## AgAsF4 (P4/mmm)
vdW-DF-C09 results
mean electron mass: 0.47 m_e

## C18H10F2N2 (P2_1/c)
MVS results
remark: doubtful
mean electron mass: 2.94 m_e

## MgTiO3 (R32), R32-type order, 12% pairs of dissimilar atoms
DFT-r2SCAN results
remark: doubtful
mean electron mass: 3.55 m_e

## Ba2AlAgO4 (P4/mmm)
DFT-r2SCAN results
remark: doubtful
mean electron mass: 1.40 m_e

## Li2SrCaMg2Si2N6 (C2)
DFT-PBEsol results
mean electron mass: 0.38 m_e

## In2Ga5P7 (R3m)
DFT-r2SCAN results
mean electron mass: 0.19 m_e

## C4F6 (R-3m), pressurized to 1.5 GPa
HSE06+D3 results
remark: doubtful
mean electron mass: 5.34 m_e

## LiAgC2 (P-6m2), -1.5% (0001) biaxial strain
DFT-PBEsol results
mean electron mass: 0.29 m_e

## ordered Mg0.2Cd0.4Zn0.4O (P1), P1-ordered
DFT-PBEsol results
mean electron mass: 0.11 m_e

## C4H12Br6O4Ta2 (P-1), -4.5% biaxial strain in the (001) plane, other dimensions held
r²SCAN+D3(BJ) results
remark: doubtful
mean electron mass: 4.41 m_e

## CH8N4O4Te (P-1), +2% biaxial strain in the (100) plane, other dimensions held
rVV10 results
mean electron mass: 1.04 m_e

## LaAlP2O6 (R-3m), pressurized to 5 GPa
r²SCAN+D4 results
remark: doubtful
mean electron mass: 5.42 m_e

## Li3PSe4 (Pmn2_1)
r²SCAN+D3(BJ) results
remark: doubtful
mean electron mass: 0.70 m_e

## zinc-blende GaN (F-43m)
DFT-PBEsol results
mean electron mass: 0.16 m_e
experiment: electron mass 0.15 m_e (zincblende)

## Ba3SrFe2O9 (P-3m1)
DFT-r2SCAN results
remark: doubtful
mean electron mass: 3.06 m_e

## C20H28Br2O4 (P21/c), at 2 GPa
r²SCAN+D3(BJ) results
remark: doubtful: two programs disagree under rVV10
mean electron mass: 8.04 m_e